DFT results

ωB97M-V/SMD//B3LYP-D4 predicts that the third transition state in the aqueous cleavage of the Sn-O bond of Sn(OH)3-OSn(OH)3 (a cluster model of SnO2) by two HF (3 further explicit waters, etchant at 1 mol/L, its parts already together, a path on which the metal first binds the new group; at this point: Sn-O breaks) has a Sn-O Wiberg bond order (bond to the leaving group) of 0.05, an intrinsic atomic orbital charge on the central Sn of 2.04 e and an intrinsic atomic orbital charge on the leaving O of -0.93 e.

ωB97M-V/SMD//B3LYP-D4 predicts that the first transition state in the aqueous cleavage of the Sn-O bond of Sn(OH)3-OZn(OH)(H2O)2 (a cluster model of an oxide of In, Ga, Zn or Sn, such as IGZO or ITO) by HF with H3O⁺ (3 further explicit waters, etchant at 1 mol/L, its parts already together, a path on which the metal first binds the new group; at this point: Sn-F forms) has a Sn-O Wiberg bond order (bond to the leaving group) of 0.58, an intrinsic atomic orbital charge on the central Sn of 1.97 e, an intrinsic atomic orbital charge on the leaving O of -0.96 e and a Sn-F Wiberg bond order (forming bond) of 0.07.

ωB97M-V/SMD//B3LYP-D4 predicts that the first transition state in the aqueous cleavage of the Sn-O bond of Sn(CH3)(OH)2-OSn(OH)2CH3 (a cluster model of a tin-oxo resist) by HO2⁻ (keeping its O-O bond) (3 further explicit waters, etchant at 1 mol/L, a path on which the metal first binds the new group; at this point: Sn-O forms) has a Sn-O Wiberg bond order (bond to the leaving group) of 0.68, an intrinsic atomic orbital charge on the central Sn of 1.84 e and an intrinsic atomic orbital charge on the leaving O of -1.01 e.

ωB97M-V/SMD//B3LYP-D4 gives transition state 2 of the aqueous-phase Sn(OH)₃-OSn(OH)₃ + HF reaction (Sn–O scission, cluster model of SnO₂) (1 further explicit water, etchant at 1 mol/L, a path on which the metal first binds the new group; at this point: Sn-O breaks) a Sn-O Wiberg bond order (bond to the leaving group) of 0.03, an intrinsic atomic orbital charge on the central Sn of 2.08 e and an intrinsic atomic orbital charge on the leaving O of -0.90 e.

ωB97M-V/SMD//B3LYP-D4 gives the second transition state in the aqueous cleavage of the Sn-O bond of Sn(CH3)(OH)2-OSn(OH)2CH3 (a cluster model of a tin-oxo resist) by HF with H3O⁺ (3 further explicit waters, etchant at 1 mol/L, its parts already together, a path on which the metal first binds the new group; at this point: Sn-O breaks) a Sn-O Wiberg bond order (bond to the leaving group) of 0.08, an intrinsic atomic orbital charge on the central Sn of 1.90 e and an intrinsic atomic orbital charge on the leaving O of -0.88 e.

ωB97M-V/SMD//B3LYP-D4 predicts that the intermediate of the Sn(OH)₃-OSn(OH)₃ + F⁻ reaction (Sn–O cleavage, aqueous, SnO₂ cluster model) (no further explicit waters, etchant at 1 mol/L, a path on which the metal first binds the new group; at this point: with the bond whole and a new group other than water on the metal) has a Sn-O Wiberg bond order (bond to the leaving group) of 0.54, an intrinsic atomic orbital charge on the central Sn of 2.00 e, an intrinsic atomic orbital charge on the leaving O of -1.06 e and a Sn-F Wiberg bond order (new bond) of 0.44.

ωB97M-V/SMD//B3LYP-D4 predicts that the third transition state in the aqueous cleavage of the Sn-O bond of Sn(OH)3-OZn(OH)(H2O)2 (a cluster model of an oxide of In, Ga, Zn or Sn, such as IGZO or ITO) by HF with H3O⁺ (3 further explicit waters, etchant at 1 mol/L, its parts already together, a path on which the metal first binds the new group; at this point: Sn-O breaks) has a Sn-O Wiberg bond order (bond to the leaving group) of 0.04, an intrinsic atomic orbital charge on the central Sn of 2.00 e and an intrinsic atomic orbital charge on the leaving O of -0.82 e.

ωB97M-V/SMD//B3LYP-D4 predicts that the second intermediate in the aqueous cleavage of the Sn-O bond of Sn(OH)3-OSi(OH)3 (a cluster model of a silicate of Sn) by HF2⁻ (3 further explicit waters, etchant at 1 mol/L, a path on which the metal first binds the new group; at this point: with the bond whole and a new group other than water on the metal) has a Sn-O Wiberg bond order (bond to the leaving group) of 0.53, an intrinsic atomic orbital charge on the central Sn of 2.01 e and an intrinsic atomic orbital charge on the leaving O of -1.05 e.

ωB97M-V/SMD//B3LYP-D4 predicts that the first intermediate in the cleavage of the Sn–O bond of the SnO₂ cluster model Sn(OH)₃-OSn(OH)₃ by HF₂⁻ in water (1 further explicit water, etchant at 1 mol/L, a path on which the metal first binds the new group; at this point: with the bond whole and a new group other than water on the metal) has a Sn-O Wiberg bond order (bond to the leaving group) of 0.48, an intrinsic atomic orbital charge on the central Sn of 2.00 e, an intrinsic atomic orbital charge on the leaving O of -0.98 e and a Sn-F Wiberg bond order (new bond) of 0.45.

ωB97M-V/SMD//B3LYP-D4 gives the third transition state in the aqueous cleavage of the Sn-O bond of Sn(OH)3-OSn(OH)2CH3 (a cluster model of a tin-oxo resist) by HF with H3O⁺ (3 further explicit waters, etchant at 1 mol/L, its parts already together, a path on which the metal first binds the new group; at this point: Sn-O breaks) a Sn-O Wiberg bond order (bond to the leaving group) of 0.05, an intrinsic atomic orbital charge on the central Sn of 2.02 e and an intrinsic atomic orbital charge on the leaving O of -0.91 e.

ωB97M-V/SMD//B3LYP-D4 predicts that the first transition state in the aqueous cleavage of the Sn-O bond of Sn(OH)3-OSi(OH)3 (a cluster model of a silicate of Sn) by HF with H3O⁺ (3 further explicit waters, etchant at 1 mol/L, its parts already together, a path on which the metal first binds the new group; at this point: Sn-F forms) has a Sn-O Wiberg bond order (bond to the leaving group) of 0.62, an intrinsic atomic orbital charge on the central Sn of 1.99 e, an intrinsic atomic orbital charge on the leaving O of -1.02 e and a Sn-F Wiberg bond order (forming bond) of 0.12.